| compound | space group | system | method | PBEsol rms displacement of Sn along one axis at 298 K [Å] |
|---|---|---|---|---|
| RhPtSn | Pnma, No. 62 | element: Sn | PBEsol, harmonic | 0.081 |
| ThIrSn | P-62m, No. 189 | element: Sn | PBEsol, harmonic | 0.069 |